Calculated properties

DFT (LDA) predicts that the Ga5Co4Mn(110) surface (P4/mmm) (5.9-Å-thick slab) has a density of states within about 0.2 eV of the Fermi level of 0.930 states/eV per atom and a largest spin moment on one atom of 3.242 μB.
HISS predicts that the ZnCuHfMg(110) surface (F-43m) (6.7-Å-thick slab) has a density of states within about 0.2 eV of the Fermi level of 0.556 states/eV per atom.
DFT-PBEsol predicts that a (100) thin film of YLaMg (thickness of about 8 Å, with substitution of the outermost Mg by In) has a density of states within about 0.2 eV of the Fermi level of 1.790 states/eV per atom.
mBEEF gives the AuAsTe(001) surface (Pnma) (8.6-Å-thick slab) a density of states within about 0.2 eV of the Fermi level of 0.595 states/eV per atom.